At the DFT (PBEsol) level, AlAuHf in F-43m shows a me* of 0.31 m₀.
At the DFT (r2SCAN) level, YCuTeS in Cm (remark: doubtful) shows a me* of 0.68 m₀.
According to DFT (r2SCAN), InMgTlCl6 in P312 (remark: doubtful) has a me* of 1.02 m₀.
At the GAM level, BiBa4Te2Br in I4/mmm (remark: doubtful) shows a me* of 0.38 m₀.
At the r2SCAN+D3(BJ) level, Mg5OTe4 in I-4m2 (remark: doubtful) shows a me* of 0.56 m₀.
At the HISS level, AuRbH2I4 in I222 shows a me* of 0.36 m₀.
According to DFT (r2SCAN), Zn3CdBe4Se8 in P3m1 has a me* of 0.20 m₀.
According to DFT (PBEsol), AlB2N2P in I-4m2 has a me* of 0.33 m₀.
At the N12 level, Tl2H2TeSe in P-1 shows a me* of 0.20 m₀.
According to DFT (r2SCAN), RbCdSbBr5Cl in P1 has a me* of 1.15 m₀.
According to DFT (PBEsol), Ba3Ti2O7 in I4/mmm has a me* of 0.61 m₀.
According to r2SCAN+D4, CuK4RbO2Te in P4/mmm (remark: doubtful) has a me* of 0.76 m₀.
At the r2SCAN+rVV10 level, ordered Sn1.5Si1.5N4 in R-3m shows a me* of 0.22 m₀.
According to mBJ, CsAuO2 in C2/m (remark: doubtful) has a me* of 1.83 m₀.
According to DFT (r2SCAN), Zn3S2Te in P63mc has a me* of 0.17 m₀.
At the DFT (r2SCAN) level, CaFI in P4/nmm (remark: doubtful) shows a me* of 0.66 m₀.
At the r2SCAN+D3(BJ) level, TiMgO3 in Cmc21 (remark: doubtful) shows a me* of 2.17 m₀.
According to DFT (r2SCAN), AlGaMgSeS2Te in P1 has a me* of 0.29 m₀.
According to DFT (PBEsol), GaSrPO in P3m1 has a me* of 0.30 m₀.
At the AM05 level, Ga4BSb5 in I-4 shows a me* of 0.03 m₀.
According to r2SCAN+D3(BJ)-ATM+SOC, CaCs2Cl2I2 in I4/mmm has a me* of 0.82 m₀.
At the r2SCAN+D3(BJ) level, Zr2Sn2PtS10 in P-3m1 shows a me* of 0.68 m₀.
At the DFT (PBEsol) level, ZnSiN2 in R-3m shows a me* of 0.43 m₀.
At the HISS level, In3BAl2Sb6 in Pmm2 shows a me* of 0.12 m₀.
At the MS-B86bl level, SrBaK2I6 in C2/m shows a me* of 0.94 m₀.
According to M11-L, VLi3Se4 in P-43m has a me* of 3.12 m₀.
At the DFT (PBEsol) level, Al4PAs2Sb in I-42m shows a me* of 0.23 m₀.
At the BLYP+U level, Ir3CoSb4S4 in R3 shows a me* of 0.54 m₀.
According to DFT (r2SCAN), Pb3Sn2S3Se2 in R3m (remark: doubtful: the gap is so narrow that the bands may be inverted) has a me* of 0.11 m₀.
According to DFT (r2SCAN), Mg2Ba2SiGe in Pmc21 (remark: doubtful: the gap is so narrow that the bands may be inverted) has a me* of 1.17 m₀.
According to HISS+SOC, LiSrP in P4/nmm has a me* of 0.28 m₀.
At the SOGGA level, Sc2O2ClBr in P4mm shows a me* of 2.32 m₀.